Calculated properties

Calculations on zinc hopping between interstitial positions in tetragonal ditungsten nitride (W$_{2}$N) [I4$_{1}$/amd, tetragonal] with r²SCAN yield a Bader charge of Zn (at the transition state) of -0.42 e, a magnetic moment of Zn (at the transition state) of 0 μB, a relaxation volume (at the transition state) of 24.1 Å³, a shortest Zn-W distance (at the transition state) of 2.31 Å and a shortest Zn-N distance (at the transition state) of 2.35 Å.

With HSE06-D3(BJ)//r²SCAN+rVV10 with a ωB97M-V cluster correction, we obtain for the etch step (*Ge)SiH3 + *Ge-H → *Ge + *Ge + SiH4(g) (SiH4 leaving, with a neighbour's H; once the site has reacted with 2 H2) on (100) surface of Si$_{0.5}$Ge$_{0.5}$ in the 2×1 reconstruction with one H at each end of every dimer (at the silicon atom originally bound to hydrogen at 1.48, 1.48 and 1.49 Å and to germanium at 2.39 Å, with the 2.39 Å bond being cleaved, 1.22 nm² slab model) (remark: r2SCAN+rVV10 missed its lab check on barriers; may include the relief of strain in an etched pit; one random arrangement of the alloy) a reverse barrier (from the adsorbed products) of 0.51 eV.

With rev-vdW-DF2, we obtain for solid Co(C7H10N2)2(C8H5F3NO)2 (C7H10N2 has SMILES CN(C)c1ccncc1, C8H5F3NO has SMILES [O-]C(=Cc1ccccn1)C(F)(F)F) (molecular crystal, space group P-1, 1 formula unit per primitive cell) (remark: this method missed its lab check on differences between like compounds; a free molecule has an imaginary mode; this functional's sublimation energies depend on the pseudopotentials) a sublimation enthalpy at 298 K of 223.9 kJ/mol.

With harmonic transition-state theory on r²SCAN+rVV10//rev-vdW-DF2, we obtain for the reaction Hf(CH3O)(MeCp)2N* → Hf(MeCp)2N* + CH3O* on Hf/N-terminated HfN(100) (remark: the same calculation in rev-vdW-DF2 missed its lab check on barriers) a log10 of the forward rate constant in s⁻¹ (200 °C) of -0.4, a log10 of the forward rate constant in s⁻¹ (300 °C) of 2.1 and a log10 of the forward rate constant in s⁻¹ (400 °C) of 3.8.

Calculations on an ordered monolayer of the carboxylic acid C7H5F9O2 (R-COOH → RCOO* + ½ H2, R = 1H,1H,2H,2H-perfluorohexyl) on bare Ni(111) (2.75 molecules per nm², 1 per cell) with rev-vdW-DF2 (remark: this kind of calculation missed its lab check) yield a monolayer thickness (from the uncoated surface's top atom to the molecules', not counting H) of 9.2 Å.

With r²SCAN, we obtain for H interstitial in 5:1:3 (In:Ga:Zn) amorphous In-Ga-Zn oxide (mean over samples, Fermi level at the conduction band minimum, against ½H$_{2}$) (remark: a learned potential made the glass; the activation energy is too high, to judge by measurements) a lowest formation energy plus long-range migration barrier (charge +1) of -0.24 eV.

With r²SCAN, we obtain for an O atom (bonded to 3 Ga; 3.82 Å from the defect) at an O vacancy holding one H (charge -1; as H on metal; the missing O was bonded to 2 Ga and 1 Zn; nearest metals Ga at 1.3 Å, Ga at 1.7 Å, Zn at 2.1 Å, Ga at 3.0 Å and Ga at 3.5 Å) in non-crystalline In–Ga–Zn oxide with [In]:[Ga]:[Zn] = 1:4:1 (remark: such values missed their lab check; a learned potential made the glass; metals trap two of the electrons, and in HSE06 such forms are almost never as stable as charge +1) a quadrupole coupling C_Q of ¹⁷O of 6.55 MHz and a field-gradient asymmetry η of 0.19.

With harmonic transition-state theory on rev-vdW-DF2, we obtain for the reaction Cu(cyclo[CH2CH2CHCHCH2CHCHCH])(hfac)* → Cu(hfac)* + cyclo[CH2CH2CHCHCH2CHCHCH]* on Al/Cu-terminated η2-CuAl(001) (axes b < c < a) (hfac: hexafluoroacetylacetonate) (remark: this method missed its lab check on barriers; close to its periodic image, so may depend on the cell's size; no saddle, and the path may rise further) a log10 of the forward rate constant in s⁻¹ (200 °C) of 10.4, a log10 of the forward rate constant in s⁻¹ (300 °C) of 10.8 and a log10 of the forward rate constant in s⁻¹ (400 °C) of 11.0.

Calculations on [Ba(HO$_{2}$)(OH)(H$_{2}$O)$_{6}$]⁰(aq) (distorted square antiprismatic, singlet, ligand bound by 1 OH, protonated at coordinated O; ligand, in any protonation state: peroxide) with B3LYP-D4/C-PCM with no outer waters yield a O-H bond length of the most positive H of 0.970 Å, a zero-point energy of 440.2 kJ/mol and a coordination number of Ba of 8.

Calculations on Cl on O's site in amorphous Ga-Zn oxide (Ga:Zn = 1:2) (at an O site originally bonded to Ga at 1.85 Å, Zn at 2.01 Å, Zn at 2.01 Å, Zn at 2.10 Å, Fermi level at the conduction band minimum, against ½Cl2 and ½O2) with r²SCAN (remark: a learned potential made the glass; not checked against measurements; one site in one model; may include the glass's own relaxation; includes a lasting rearrangement of the glass) yield a formation energy (charge +1) of 1.46 eV.

Calculations on the gas-phase protolysis Rh(C2H4)2Cp + HBr → Rh(C2H4)2Br + CpH with transition-state theory with Eckart tunneling on PBE0-D3(BJ)//ωB97X-D3(BJ) (remark: the same calculation in ωB97M-V missed its lab check on rates) yield a log10 of the rate constant in cm³ molecule⁻¹ s⁻¹ (100 °C, high-pressure limit) of -23.9, a log10 of the rate constant in cm³ molecule⁻¹ s⁻¹ (200 °C, high-pressure limit) of -21.8, a log10 of the rate constant in cm³ molecule⁻¹ s⁻¹ (300 °C, high-pressure limit) of -20.3 and a log10 of the rate constant in cm³ molecule⁻¹ s⁻¹ (400 °C, high-pressure limit) of -19.3.

Calculations on V_O plus 2 N replacing 2 neighboring O, near the a-SiO$_{2}$/a-InGaZnO$_{4}$ heterointerface (at a depth of 1.3 Å in amorphous InGaZnO$_{4}$ from interface 1) with TASK (remark: one site in one model; the glass itself may hold the carrier; the defect moves or rebonds away from this site; includes a wider rearrangement of the stack; an unsure charge correction; the same calculation in HSE06 missed its lab check) yield a transition level above valence band of amorphous InGaZnO4 (+6/+5) of 0.15 eV, a transition level above valence band of amorphous InGaZnO4 (+6/+3) of 0.65 eV and a transition level above valence band of amorphous InGaZnO4 (+5/+2) of 0.86 eV.